RaNpO3 [Imma] / DFT (r2SCAN) / Np-projected spin moment magnitude from a calculation with spin-orbit coupling 2.44 μ_B
orthorhombic Y₃CoSn₂ [Pnma] / DFT (r2SCAN) / Co-projected spin moment magnitude from a calculation with spin-orbit coupling 1.47 μ_B / net spin magnetisation including spin-orbit coupling 0.35 μB per formula unit
trigonal BaVTeO₆ [P-31c] / DFT (r2SCAN) / V-projected spin moment magnitude from a calculation with spin-orbit coupling 0.77 μ_B
tetragonal WMnIr₂ [I4/mmm] / DFT (r2SCAN) / W-projected spin moment magnitude from a calculation with spin-orbit coupling 0.43 μ_B / Mn-projected spin moment magnitude from a calculation with spin-orbit coupling 3.33 μ_B
monoclinic LiUBr₅ [C2/c] / r²SCAN+U / U-projected spin moment magnitude from a calculation with spin-orbit coupling 1.84 μ_B / net spin magnetisation including spin-orbit coupling 1.90 μB per formula unit
trigonal Nb₃WFe₈ [P3m1] / DFT (r2SCAN) / W-projected spin moment magnitude from a calculation with spin-orbit coupling 0.25 μ_B / net spin magnetisation including spin-orbit coupling 18.71 μB per formula unit
trigonal NaBaPuCl₆ [P-31c] / r²SCAN+U / Pu-projected spin moment magnitude from a calculation with spin-orbit coupling 4.56 μ_B / net spin magnetisation including spin-orbit coupling 4.85 μB per formula unit
monoclinic NiSbBO₅ [C2/c] / r²SCAN+U / Ni-projected spin moment magnitude from a calculation with spin-orbit coupling 1.69 μ_B
monoclinic GdCrI₆ [C2] / r²SCAN+U+rVV10 / Gd-projected spin moment magnitude from a calculation with spin-orbit coupling 6.99 μ_B / Cr-projected spin moment magnitude from a calculation with spin-orbit coupling 3.22 μ_B / net spin magnetisation including spin-orbit coupling 10.00 μB per formula unit
orthorhombic NaAgPuSe₃ [Cmcm] / r²SCAN+rVV10 / Pu-projected spin moment magnitude from a calculation with spin-orbit coupling 4.07 μ_B
CuTeF6 [P-1] / DFT (r2SCAN) / Cu-projected spin moment magnitude from a calculation with spin-orbit coupling 0.74 μ_B
Ta2NiS4 [P-3m1] / r²SCAN+rVV10 / Ni-projected spin moment magnitude from a calculation with spin-orbit coupling 0.88 μ_B
trigonal KLi₂CeSb₂ [P-3m1] / r²SCAN+rVV10 / Ce-projected spin moment magnitude from a calculation with spin-orbit coupling 1.04 μ_B
triclinic Bi₅CoFe₄O₁₅ [P1] / r²SCAN+U / Co-projected spin moment magnitude from a calculation with spin-orbit coupling 2.73 μ_B / Fe-projected spin moment magnitude from a calculation with spin-orbit coupling 3.76 μ_B
monoclinic K₃MnZr₂Te₆ [C2/m] / r²SCAN+rVV10 / Mn-projected spin moment magnitude from a calculation with spin-orbit coupling 4.49 μ_B / Zr-projected spin moment magnitude from a calculation with spin-orbit coupling 0.28 μ_B
monoclinic Co₂Ni₈Pt [C2/m] / DFT (r2SCAN) / Co-projected spin moment magnitude from a calculation with spin-orbit coupling 2.03 μ_B / Ni-projected spin moment magnitude from a calculation with spin-orbit coupling 0.80 μ_B / Pt-projected spin moment magnitude from a calculation with spin-orbit coupling 0.30 μ_B / net spin magnetisation including spin-orbit coupling 9.89 μB per formula unit